With HSE06-D3(BJ)//r²SCAN+rVV10, we obtain for the reaction GeH3(g) + H* → GeH4(g) (abstraction by a radical) at a surface Si atom on Si(001)-2×1 with H termination (2.36 nm² cell) (remark: its k-points omit Γ, so the gap may be too wide) a post-reaction slab LUMO (vs. vacuum, any volatile product removed) of -3.75 eV.
With HSE06-D3(BJ)//r²SCAN+rVV10, we obtain for the reaction O-H* + TiF4 → O-TiF3* + HF (first ligand exchange) on OH-terminated α-cristobalite SiO$_2$(101) with 4.9 OH nm⁻² as single silanols (1.63 nm² cell) a post-reaction slab LUMO (vs. vacuum, any volatile product removed) of -3.45 eV.